Simulation summary

Calculations on Pb substituting for Ga in YScGaN3 (P3m1) (1 in 4) with LDA (remark: doubtful: it includes the strain energy of another functional's geometry) yield a ΔE_sub of 2.9 eV.
With optB88-vdW, we obtain for a substitutional manganese impurity at the magnesium site (MnMg) in CaMg4Y (F-43m) (substituted fraction x = 1/16) a N(E) within ~0.4 eV of E_F of 0.848 states/eV per atom, a spin polarisation near the Fermi level of -9.99 % and a largest single-site spin moment (m_max) of 3.941 μB.
With rVV10, we obtain for a (001)-oriented surface of epsilon-Ti2N (P42/mnm) (slab thickness = 7.5 Å) a surface energy γ of 2.9 J/m2.
Calculations on a substitutional gallium impurity at the silicon site (GaSi) in SiSSe (P3m1) (substituted fraction x = 1/9) with PBE+D3(BJ) (remark: doubtful: the moment doesn't fit the electron count, so bands are partly filled on this k-mesh) yield a total magnetic moment per cell of 0.769 μB and a largest single-site spin moment (m_max) of 0.087 μB.
Calculations on a (11-20)-oriented surface of Ta2BP (R-3m) (slab thickness = 10.0 Å) with PBE yield a vacuum work function of 4.4 eV.
With PBE, we obtain for a (10-10)-oriented surface of RhCo2 (P-3m1) (slab thickness = 6.8 Å) a total magnetic moment per atom of 1.4 Bohr magnetons per atom.
Calculations on a (001)-oriented surface of PtGe2 (Pnnm) (slab thickness = 5.8 Å) with PBEsol yield a surface energy γ of 1.1 J/m2.
With PET-OMat-S (machine-learned potential), we obtain for Ca3GeN (Pm-3m) a Hill shear modulus of 37.06 GPa, an E_VRH of 90.31 GPa, a C11 of 101.2 GPa, a C12 of 29.56 GPa, a C44 of 37.90 GPa and a Poisson's ratio (Voigt–Reuss–Hill average) of 0.218.